hybrid DFT (HSE06) gives LiMnP in P4/nmm, tetragonal a theoretical smallest direct gap of 2.04 eV.
hybrid DFT (HSE06) gives Li₃Cu₂In₅O₁₀ in R3m, rhombohedral a theoretical smallest direct gap of 1.53 eV.